First-principles data

Pd3Si4 (space group C2/m), +2% biaxial strain in the (100) plane by SevenNet-0 (machine-learned potential) => strain-induced change in total energy 4.154 meV/atom, mean in-plane stress (negative in compression) 2.091 GPa
Ca4Mg4Si3Ge (space group I4mm, tetragonal), (001)-plane biaxial strain: +0.5% by DFT-PBEsol => strain-induced change in total energy 0.301 meV/atom, mean in-plane stress (negative in compression) 0.479 GPa
InAl3P4 (space group Amm2, orthorhombic), (100)-plane biaxial strain: -2% by GFN1-xTB (tight binding) => strain-induced change in total energy 7.286 meV/atom, mean in-plane stress (negative in compression) -2.598 GPa
wurtzite CdSe (space group P63mc, hexagonal), -1.2% [1-100] uniaxial strain by MACE-MPA-0+D3(BJ) (machine-learned potential) => strain-induced change in total energy 0.410 meV/atom, uniaxial stress (tension positive) -0.374 GPa
Hg3GeO4 (space group P1), +1.5% biaxial strain in the (100) plane, other dimensions held by rev-vdW-DF2 => strain-induced change in total energy 3.851 meV/atom, mean in-plane stress (negative in compression) 2.504 GPa
SnGe5 (space group P21/m), +1.5% biaxial strain in the (001) plane by GFN1-xTB (tight binding) => strain-induced change in total energy 4.027 meV/atom, mean in-plane stress (negative in compression) 1.703 GPa
ZrHg2Sb (space group I-4m2), -0.8% biaxial strain in the (001) plane by PET-MAD-S 1.6 (machine-learned potential) => strain-induced change in total energy 0.950 meV/atom, mean in-plane stress (negative in compression) -0.943 GPa
AlGaPbBr6 (space group R3, rhombohedral), -0.5% [11-20] uniaxial strain by SevenNet-0+D3(BJ) (machine-learned potential) => strain-induced change in total energy 0.022 meV/atom, uniaxial stress (tension positive) -0.037 GPa
3R-YCuO2, (10-10) plane strained biaxially by +2.4%, remaining dimensions unchanged by PET-OMAD-S (machine-learned potential) => strain-induced change in total energy 16.71 meV/atom, mean in-plane stress (negative in compression) 6.960 GPa
LaCoGe (space group P4/nmm, tetragonal), (001)-plane biaxial strain: -0.75% by DFT-PBEsol (remark: doubtful) => strain-induced change in total energy 1.204 meV/atom
BaSrO2 (space group P-6m2, hexagonal), -2% [11-20] uniaxial strain by PET-MAD-S 1.6 (machine-learned potential) => strain-induced change in total energy 2.369 meV/atom, uniaxial stress (tension positive) -2.004 GPa
Sn7S2Se2Te3 (space group R-3m, rhombohedral), (0001)-plane biaxial strain: -1.2% by DFT-PBEsol => strain-induced change in total energy 1.880 meV/atom, mean in-plane stress (negative in compression) -0.832 GPa